DFT results

Within LDA, triclinic C2H7N3Se2 [P-1, #2] (remark: doubtful) is found to have a harmonic average of the effective mass of holes over crystal directions of 2.609 m_0.
Within rev-vdW-DF2, trigonal HfZr2Se6 [P-31c, #163] (+2% (0001) biaxial strain, out-of-plane dimension fixed) is found to have a harmonic average of the effective mass of holes over crystal directions of 0.467 m_0, an E_strained − E_unstrained of 7.913 meV/atom and an average of the two in-plane principal stresses (tension taken as positive) of 2.496 GPa.
rhombohedral Cs4CdIn2Cl12 [R-3m, #166] (at the lattice parameters of Cs4CdBi2Cl12) was studied in r2SCAN (remark: doubtful), where its harmonic average of the effective mass of holes over crystal directions equals 2.198 m_0.
monoclinic Ga5P3As2 [C2, #5] (-3% (010) biaxial strain, out-of-plane dimension fixed) was studied in PBEsol, where its harmonic average of the effective mass of holes over crystal directions equals 0.189 m_0, its E_strained − E_unstrained equals 23.65 meV/atom and its average of the two in-plane principal stresses (tension taken as positive) equals -6.204 GPa.
tetragonal Cs2NiBrCl5 [I4mm, #107] was studied in MS0 (remark: doubtful: the cell may not be fully relaxed), where its harmonic average of the effective mass of holes over crystal directions equals 2.071 m_0.
Within SCAN, BaSrTl2I6 [R3] is found to have a harmonic average of the effective mass of holes over crystal directions of 0.966 m_0 and a median optical transition energy of 6.142 eV.
Within r2SCAN-L, trigonal Sr3Y2MoO9 [P-3m1, #164] (at the lattice parameters of Ba3Y2MoO9) is found to have a harmonic average of the effective mass of holes over crystal directions of 1.446 m_0.
Within LDA, trigonal Be3Cd3SeTe5 [P3m1, #156] (at the lattice parameters of Be3Zn3SeTe5) is found to have a harmonic average of the effective mass of holes over crystal directions of 0.355 m_0.
triclinic C7H9NO2S [P1, #1] (3 GPa) was studied in r2SCAN+D3(BJ) (remark: doubtful: the cell isn't fully relaxed), where its harmonic average of the effective mass of holes over crystal directions equals 2.380 m_0.
trigonal TlZnSbBr6 [P312, #149] (at the lattice parameters of TlCdSbBr6) was studied in vdW-DF3-opt2, where its harmonic average of the effective mass of holes over crystal directions equals 3.168 m_0.
Within rSCAN, monoclinic Ti2HgBr4 [C2/m, #12] (remark: doubtful: the gap is so narrow that the bands may be inverted) is found to have a harmonic average of the effective mass of holes over crystal directions of 1.309 m_0.
trigonal CdPtF6 [P-31c, #163] was studied in PBEsol (remark: doubtful), where its harmonic average of the effective mass of holes over crystal directions equals 6.087 m_0.